Computed values

Task: estimate the GGA-PBEsol result for tetragonal Ga₂MgGe (space group P4/mmm).
Answer: resistivity times mean free path, ρλ (in the basal plane) 6.799 10⁻¹⁶ Ω m², resistivity times mean free path, ρλ (along c) 5.852 10⁻¹⁶ Ω m², Poisson's ratio (Hill average) 0.421, longitudinal speed of sound in a polycrystal 3.682 km/s, transverse speed of sound in a polycrystal 1.358 km/s and elastic Debye temperature 175.1 K